We ran LDA on CdHg2Te3 (space group #22) (remark: doubtful: it includes the strain energy of another functional's geometry) and found that its formation energy from the elements is -0.05 eV per atom.
When InGaAl4P2As4 (space group #12) is calculated with PET-OMat-S (machine-learned potential), the formation energy from the elements is -0.15 eV per atom.
We ran WC on In2Ga2N3As (space group #6) (remark: doubtful: it includes the strain energy of another functional's geometry) and found that its formation energy from the elements is 0.10 eV per atom.
When NiGaSe2 (space group #31) is calculated with PBEsol+DMFT, the highest long-lived on-site d-electron moment in the paramagnetic (PM) phase is 0.569 μB, the maximum short-time (τ = 0) d-shell moment is 1.035 μB and the mass enhancement m*/m is 3.214.